First-principles data

We ran r²SCAN on a Ga atom (bonded to 4 O; 3.58 Å from the defect) at an O vacancy holding two H (charge +2; as one H on metal and a hydroxyl; the missing O was bonded to 2 Ga and 1 Zn; nearest metals Ga at 1.9 Å, Ga at 1.9 Å, Zn at 2.6 Å, In at 3.6 Å and Ga at 3.8 Å) in amorphous InGaZnO4 of low density (5.24 g/cm³) (remark: such values missed their lab check; a learned potential made the glass) and found that its quadrupole coupling C_Q of ⁷¹Ga is -20.3 MHz and its field-gradient asymmetry η is 0.29.